Formula & Case & Functional & Remark & Areal density of contacts from the film's O to the electrode's Cu [per nm²] & Shortest length of contacts from the film's O to the electrode's Cu [Å] & Mean length of contacts from the film's O to the electrode's Cu [Å] & Areal density of contacts from the film's Zn to the electrode's Cu [per nm²] & Shortest length of contacts from the film's Zn to the electrode's Cu [Å] & Mean length of contacts from the film's Zn to the electrode's Cu [Å] \\
\hline
wurtzite ZnO(0001) thin-film capacitor with its top and bottom Cu(111) electrodes shorted together & 8 cation planes thick, fcc Cu strained to fit the film, abrupt single-domain model, at the interface that the polarization points away from & r²SCAN+rVV10 & not checked against measurements & 11.1 & 2.04 & 2.10 & 16.6 & 2.77 & 2.88 \\